Computed values

According to r2SCAN meta-GGA, Ag6P2TeS7 (Pm) has an E_mix (ref. Ag3PS4 and Ag3PTe4, both Pmn21) of 17.31 meV per atom.